## CHCHCHCCH(ads) → CHCCHCHC(ads) + H(ads) on the Ru(10-11) surface
optB88-vdW//rev-vdW-DF2 results
remark: not checked against measurements
Δ<sub>r</sub>E for separately adsorbed species: -0.36 eV

## conversion of the ring species cyclo[CH<sub>2</sub>CH<sub>2</sub>CH<sub>2</sub>CH<sub>2</sub>CH<sub>2</sub>]* to cyclo[CH<sub>2</sub>CH<sub>2</sub>CH<sub>2</sub>CH<sub>2</sub>CH]* with release of H* onto Mo(321)
r2SCAN+rVV10//rev-vdW-DF2 results
remark: not checked against measurements
Δ<sub>r</sub>E for separately adsorbed species: -1.13 eV